crystal & space group & system & functional & remark & result \\
\hline
tetragonal BeGeSb$_{2}$(110) surface & I-42d & terminated by Sb over BeGe, from the bulk band edges & r2SCAN+rVV10 & - & electron affinity 4.55 eV \\
defect chalcopyrite ZnAl$_{2}$Se$_{4}$(110) surface & - & terminated by a half layer of AlSe$_{2}$ over ZnAlSe$_{2}$ & DFT (r2SCAN) & - & mean surface energy 0.65 J/m²; filled surface states above valence top 0.99 eV; mean tensile surface stress averaged over directions 0.1 N/m \\
c-Si & - & substitutional arsenic neighboring substitutional gallium & hybrid DFT (HSE06) & shallow levels aren't counted & only stable charge 0 e \\
tetragonal Mn$_{3}$FeCo$_{4}$(001) surface & P4/mmm & terminated by Co over Fe and, on the other side, terminated by Mn over Co, Mn and Co & DFT (r2SCAN) & - & mean surface energy 2.40 J/m²; mean tensile surface stress averaged over directions 1.8 N/m \\